r2SCAN predicts that hexagonal Rb6CaO4 (space group P63mc, No. 186) has an energy above the convex hull of 0.0 meV atom⁻¹, an atomization energy per atom of 3.08 eV/atom and a mass per unit volume of 4.07 g/cc. r2SCAN predicts that tetragonal CrAuAl2 (space group P4/mmm, No. 123) has a main component Vzz of the EFG tensor at Cr of -0.71 ×10²¹ V/m², a Cr-site field-gradient asymmetry parameter of 0.70, an abs(CQ) for Cr of 2.58 MHz, a maximum chromium nuclear quadrupole resonance (NQR) frequency of 1.39 MHz, a main component Vzz of the EFG tensor at Al of 1.48 ×10²¹ V/m² and an Al-site field-gradient asymmetry parameter of 0.22. r2SCAN gives tetragonal Sc3PdAl12 (space group P4/mmm, No. 123) a Sc 3d projected DOS at the Fermi level (states/eV per Sc atom) of 0.51, a Pd 4d projected DOS at the Fermi level (states/eV per Pd atom) of 0.17 and an Al 3p projected DOS at the Fermi level (states/eV per Al atom) of 0.16. r2SCAN predicts that tetragonal Pd9Au2Zn (space group P4/mmm, No. 123) (remark: metallic, and in good metals electrons carry most of the heat) has a Pugh ratio (K/G) of 4.01, a vl of 4.25 km/s, a transverse speed of sound of 1.84 km/s, an average acoustic velocity of 2.08 km/s, a θD of 250 K and a glass limit of κ_lat of 0.72 W/m·K. r2SCAN+rVV10 gives triclinic C13H18BrNO2S (space group P-1, No. 2) an effective mass of electrons of 5.90 m_0. r2SCAN predicts that La3Rh7Sb4 (space group C2/m) has a DOS at EF of 0.53 per eV per atom. r2SCAN gives hexagonal YNi3ZnB (space group P6/mmm, No. 191) a DOS at EF of 0.37 per eV per atom. r2SCAN predicts that CsLiSO4 (space group Pnma) has a me*[100] of 0.43 m_0, an electron effective mass along b of 0.58 m_0 and an electron effective mass along c of 0.60 m_0.